DFT results

Calculations on gaseous Hf(NCO) (name: (isocyanato)hafnium) with binary-encounter-Bethe (BEB) theory on Hartree-Fock orbitals with an ωB97M-V threshold (remark: not checked against measurements; its ionization threshold is unsure; Hartree-Fock's electronic state may differ from DFT's) yield a total electron ionization (EI) cross-section maximum of 9.57 Å² and an electron impact energy at maximum σ_ion of 66 eV.
Calculations on an O atom (bonded to 1 In, 2 Ga and 1 Zn at 1.84 to 2.34 Å) in a-InGaZnO₄ obtained at a quenching rate of 3 K ps⁻¹ (quenched sample no. 7, free of defects) with HSE06 on r2SCAN geometries (remark: such values missed their lab check; a learned potential made the glass) yield a C_Q(¹⁷O) of 4.39 MHz.
With B3LYP-D4/C-PCM, we obtain for the first transition state in the aqueous cleavage of the Si-C bond of SiF3-CH2SiH3 (a cluster model of SiC or SiCO) by HF2⁻ (3 further explicit waters, etchant at 1 mol/L, associative path; at this point: Si-F forms) a distance between the central Si and the leaving C of 1.826 Å, an abs(ν_imag) of 45 1/cm, a forming Si–F bond distance of 2.428 Å and an angle of the bond being formed to the leaving-group bond of 83 deg.
With rev-vdW-DF2//r2SCAN+rVV10, we obtain for the reaction HfCp(NMe2)3 → C11H22HfN3* + H* (by C-H scission; HfCp(NMe2)3 = (cyclopentadienyl)tris(dimethylamido)hafnium) at a full inhibitor layer of methanesulfonic acid (bound by MeSO3H → CH3SO3* + ½ H2; 6.1 per nm²), less one molecule per cell, on clean tungsten (110) surface (1.48 nm² surface unit cell) (remark: not checked against measurements; a lower path may exist; the inhibitors move aside, over an unknown barrier) an ETS relative to the separated reactants of 1.87 eV, an activation energy from the adsorbed state of 2.59 eV and a shift of the transition-state energy by the inhibitor, inhibited less uninhibited surface, each at its best site of 4.54 eV.
With binary-encounter-Bethe (BEB) theory on Hartree-Fock orbitals with an ωB97M-V threshold, we obtain for gaseous In(O2CH)3 (name: tris(formato)indium) (remark: not checked against measurements) a total electron ionization (EI) cross-section maximum of 16.6 Å² and an electron impact energy at maximum σ_ion of 100 eV.
With binary-encounter-Bethe (BEB) theory on Hartree-Fock orbitals with an ωB97M-V threshold, we obtain for gaseous B(NMe2) (name: (dimethylamido)boron) (remark: not checked against measurements) a total electron impact ionisation cross-section at 70 eV of 9.38 Å², a total electron impact ionisation cross-section at 100 eV of 9.11 Å², a total electron impact ionisation cross-section at 200 eV of 7.20 Å², a total electron impact ionisation cross-section at 500 eV of 4.21 Å² and a total electron impact ionisation cross-section at 1000 eV of 2.55 Å².
With optB88-vdW//r2SCAN+rVV10, we obtain for the reaction O-H* + Ru(tmm)(CO)3 → O-Ru(CO)3(tmm·H)* (Ru(tmm)(CO)3 = tricarbonyl(trimethylenemethane)ruthenium) at a full inhibitor layer of bis(dimethylamino)dimethylsilane (bound by SiMe2(NMe2)2 + H* → SiC4H12N* + C2H7N; 1.8 per nm²) on amorphous Al2O3 with 7.2 OH per nm² (1.11 nm² cell) (remark: not checked against measurements; an unconfirmed saddle; one patch of a glass that a learned potential made; the slab has a lower form) an ETS relative to the separated reactants of 0.85 eV, an activation energy from the adsorbed state of 1.57 eV and a shift of the transition-state energy by the inhibitor, inhibited less uninhibited surface, each at its best site of 0.46 eV.
With HSE06 hybrid DFT, we obtain for an O vacancy near the interface of amorphous ZrO2 on amorphous Al2O3 (5.2 Å into the amorphous Al2O3 from interface 2, at a site bonded to 3 Al) (remark: one site in one model; a metastable level; this method missed its lab check; includes rebonding) a vertical defect level above the valence band edge of amorphous ZrO₂, charge state +1 to 0 of 4.95 eV, a lattice relaxation energy following the vertical +1 → 0 transition of 1.44 eV, a vertical defect level above the valence band edge of amorphous ZrO₂, charge state 0 to +1 of 1.90 eV, a lattice relaxation energy following the vertical 0 → +1 transition of 1.61 eV and a mass-weighted structural difference between the equilibrium geometries in charge states +1 and 0 of 7.0 amu^½ Å.
Calculations on the hydrogen–germanium complex (Hᵢ–Ge_Si) in alpha-quartz SiO₂ (#154) (defect charge 0, electron spin 1/2, point symmetry ~C1) with PBEsol on HSE06 geometries (remark: this charge is never the stable one) yield a net spin magnetization summed over all Ge sites of 0.50 electrons, a net spin magnetization summed over all H sites of 0.00 electrons, a net spin magnetization summed over all O sites of 0.48 electrons and a net spin magnetization summed over all Si sites of 0.02 electrons.
With r2SCAN meta-GGA, we obtain for (110) cleavage with H occupying interstitial sites on the fracture plane in Cu (#225) (1 H per 4 primitive in-plane unit cells (planar density 2.77 × 10¹⁴ cm⁻²), electrically neutral cell, fracture plane between layers initially 1.26 Å apart) an E_seg per H atom (bulk → relaxed cleavage surface, negative values weaken cohesion) of -0.69 eV and a relaxed (W_sep − W_sep,pure)/W_sep,pure of -8.3 %.
Calculations on an extra Cu atom in amorphous ZnSnO3 (charge +2, Fermi level at mid-gap, mean over cells' lowest sites) with r2SCAN meta-GGA (remark: not checked against measurements; a learned potential made the glass) yield an insertion energy relative to bulk Cu of -0.54 eV and an E_sol (ref. free Cu atom) of -4.44 eV.
Calculations on the band of the N-C stretch of CH3 bonded to N (mixed with the N-C stretch of CH2 bonded to C and N; skeletal bend at Hf bonded to five N; the highest in wavenumber of 3 such; one mode per cell) at the reacting site after the step N-H* + Hf(NEtMe)4 → N-Hf(NEtMe)3* + HNEtMe on NH₂/H-terminated AlN(10-10) (one NH₂ on each surface Al, one H on each surface N) (0.9 nm² supercell) with DFT (PBEsol) (remark: the product may have lower forms) yield a harmonic normal-mode frequency of 1141 1/cm.